Calculations on tetragonal Al₃Nb in I4/mmm (D0_22 structure, biaxial tension in (100) with ε₁₁ = ε₂₂, σ₃₃ = 0 along the plane normal) with GGA-PBEsol (remark: not checked against measurements; in r2SCAN an instability sets in before the peak) yield an ideal biaxial strength (first maximum of the true stress) of 16.3 GPa and an in-plane equibiaxial strain ΔL/L_0 at the stress peak of 11 %.
With RPBE, we obtain for WC in P-6m2 (WC-type structure, in biaxial tension in (10-10), equal strains in the plane, free along its normal) (remark: not checked against measurements; in r2SCAN an instability sets in before the peak) an ideal biaxial strength (first maximum of the true stress) of 63.2 GPa and an in-plane equibiaxial strain ΔL/L_0 at the stress peak of 16 %.
Calculations on rhombohedral GeTe in R3m (polar rhombohedral structure, in biaxial tension in (11-20), equal strains in the plane, free along its normal) with RPBE (remark: not checked against measurements; in r2SCAN an instability sets in before the peak) yield an ideal biaxial strength (first maximum of the true stress) of 2.53 GPa and an in-plane equibiaxial strain ΔL/L_0 at the stress peak of 11 %.
With GGA-PBEsol, we obtain for cubic NbN in Fm3̄m ((110) biaxial tension, equal in-plane strains, zero out-of-plane normal stress) (remark: not checked against measurements; in r2SCAN the structure is unstable, or nearly so, even before it's strained; earlier instabilities weren't tested) an ideal biaxial strength (first maximum of the true stress) of 59.1 GPa and an in-plane equibiaxial strain ΔL/L_0 at the stress peak of 26 %.